{"compound": "hydroxylated (1̄11) surface of monoclinic HfO₂ with 2.3 terminal and 2.3 bridging OH groups per nm²", "system": "Hf atom (in ClHHfO; bonded to O and Cl, and to 2 O of the surface) of the adsorbed product of the step (O)2HfCl2* + H2O → (O)2HfCl(OH)* + HCl (earlier: HfCl4 binds at O-H and loses Cl as HCl, then the grafted group loses Cl as HCl to another O-H), areal coverage of 0.76 per square nanometer", "method": "PBEsol ΔSCF on r2SCAN+rVV10 geometries", "remark": "its lab check passed, but had no case like this; the product may have lower forms; less sure for a transition metal in a compound", "ΔBE(Hf 4f7/2) vs. the substrate peak [eV]": 0.44}